Cs4Hf2OF12 in P1; HSE06; calculated minimum vertical gap between the valence and conduction bands: 6.16 eV
wolframite-type ScTaO4 in P2/c; HSE06; calculated minimum vertical gap between the valence and conduction bands: 5.83 eV
CuAu2TaTe4 in P31; HSE06; calculated minimum vertical gap between the valence and conduction bands: 1.88 eV
Ir3OsP3Te3Se2 in R3; HSE06; calculated minimum vertical gap between the valence and conduction bands: 1.26 eV
Sr3MnV2O8 in P21; r2SCAN+U; calculated minimum vertical gap between the valence and conduction bands: 0.78 eV
Cd4SiAs4 in P21; HSE06; calculated minimum vertical gap between the valence and conduction bands: 0.46 eV
BiRhSe in P213; HSE06; calculated minimum vertical gap between the valence and conduction bands: 1.02 eV
neodymium oxyfluoride in F-43m; HSE06 (remark: 4f levels left out); calculated minimum vertical gap between the valence and conduction bands: 6.94 eV; calculated band gap including spin-orbit coupling: 6.86 eV
chalcopyrite MgSnAs2; HSE06+D3; calculated minimum vertical gap between the valence and conduction bands: 1.47 eV; theoretical density: 4.60 g cm⁻³; energy above the lowest-energy combination of other phases: 19 meV/atom
beta-boric oxide in Cmc21; HSE06; calculated minimum vertical gap between the valence and conduction bands: 10.89 eV; theoretical density: 3.11 g cm⁻³ [expt.: density = 3.11 g/cm³ (B2O3-II)]
Na2SbAsSe4 in P1; HSE06; calculated minimum vertical gap between the valence and conduction bands: 1.57 eV
WOI4 in I4/m; HSE06; calculated minimum vertical gap between the valence and conduction bands: 0.31 eV